Simulation summary

crystal & symmetry & functional & net magnetic moment μ [Bohr magnetons per atom] \\
\hline
Cu$_2$MgGeTe$_3$S & Cm & r2SCAN+rVV10 & 0.0 \\
K3GaF6 & Fm-3m & r2SCAN+rVV10 & 0.0 \\